Computed values

Calculations on L12 PdCu$_{3}$(111) surface (8.6 Å film) with PW91 yield a mean density of states in a window of roughly ±0.2 eV centred on E$_{F}$ of 0.334 states/eV per atom.
With PET-OMAD-S (machine-learned potential), we obtain for tantalum phosphide (space group I4$_{1}$md) a cell volume per atom of 15.4 A^3/atom.
With LDA, we obtain for Mg3Cd5Se2Te6 (space group Cm) a lattice parameter a of 7.703 Å, a cell parameter along the b axis of 4.447 Å and a c of 29.12 Å.
Calculations on a fluorine-on-oxygen substitution in layered lithium niobite (1 in 16) with GGA-PBEsol (remark: doubtful) yield a total magnetic moment per cell of 0.125 μ_B and a maximum local spin moment of 0.018 μ_B.